DFT results

- CuTe(001) deposited on SiSe2(100): r2SCAN+rVV10 shortest distance across 3.79 Å, interface dipole 0.03 eV
- PtSe2(0001) deposited on AgInTe2(001): r2SCAN+rVV10 shortest distance across 3.27 Å, interface dipole 0.15 eV
- ScB2(0001) deposited on ilmenite-type CaSnO3(0001): r2SCAN+rVV10 shortest distance across 2.08 Å, interface dipole 4.10 eV
- SrRuO3(010) deposited on FeP2(101): r2SCAN+rVV10 shortest distance across 1.68 Å, interface dipole 0.18 eV